{"formula": "ordered TiGe0.25Si1.75", "sg": "C2", "case": "+1% strain applied along the [001] axis", "xc": "PET-OMat-S (machine-learned potential)", "total energy per atom referenced to zero strain [meV atom⁻¹]": 1.200, "uniaxial stress σ (positive in tension) [GPa]": 2.603}
{"formula": "ordered Ga1.5Al0.5O3", "sg": "Cm", "case": "-1.5% strain applied along the [001] axis", "xc": "GGA-PBE", "total energy per atom referenced to zero strain [meV atom⁻¹]": 1.787, "uniaxial stress σ (positive in tension) [GPa]": -3.478}
{"formula": "BiCaLi", "sg": "F-43m", "xc": "DFT-LDA", "remark": "without LO-TO splitting", "maximum zone-center phonon frequency (no LO-TO splitting) [cm-1]": 244}
{"formula": "TaSSe", "sg": "P63mc", "case": "at the lattice parameters of ReSSe", "xc": "optB88-vdW", "N(E) within ~0.2 eV of E_F [states/eV per atom]": 1.034}